{"formula": "w-aluminium nitride", "case": "complex formed by a zirconium atom occupying an aluminum lattice site and a sulfur atom occupying a nitrogen lattice site (Zr_Al–S_N), charge +1, spin 1/2, about Cs symmetry, nucleus: Al with 4 N at 1.86 to 1.90 Å, 3.23 Å from the atom with the most spin, mean of 2 alike", "xc": "PBEsol on HSE06 geometries", "remark": "the isotropic part lacks core polarization", "²⁷Al isotropic hyperfine coupling constant [MHz]": 7.50, "b(²⁷Al) = (A∥ − A_iso)/2 [MHz]": 0.87}
{"formula": "θ-aluminium oxide", "case": "complex formed by an aluminum vacancy and a nitrogen atom occupying an oxygen lattice site (V_Al–N_O), charge -3, spin 1/2, on the Al site with 4 O at a mean 1.77 Å and the O site with 3 Al at a mean 1.83 Å, about Cs symmetry, nucleus: Al with 5 O at 1.87 to 2.06 Å and 1 N at 1.92 Å, 1.92 Å from the atom with the most spin, mean of 2 alike", "xc": "PBEsol on HSE06 geometries", "remark": "the isotropic part lacks core polarization", "²⁷Al isotropic hyperfine coupling constant [MHz]": -29.6, "b(²⁷Al) = (A∥ − A_iso)/2 [MHz]": 2.18}